DFT results

| crystal | symmetry | system | theory | DOS near E_F (about ±0.4 eV) [states/eV per atom] |
|---|---|---|---|---|
| ordered W0.25Mo0.75Te2 | Pm, no. 6 | Sb substituting for Te (SbTe) (site 1 of 8), x_Sb = 12.5% | PBE+D3(BJ) | 0.341 |